First-principles data

DFT (LDA) run on Hf4AsPTe4 in C2/m finished: DOS within ~0.4 eV of EF = 0.343 states/eV per atom
MS0 run on TaF4 in I4/mmm finished: DOS within ~0.4 eV of EF = 0.516 states/eV per atom
DFT (LDA) run on Fe6Co3Ni in Amm2 finished: DOS within ~0.4 eV of EF = 1.239 states/eV per atom, spin polarization ratio near the Fermi energy = -31.20 %, maximum atom-resolved spin moment = 2.436 μB
LAK run on ScIr3B2 in P6/mmm finished: DOS within ~0.4 eV of EF = 0.368 states/eV per atom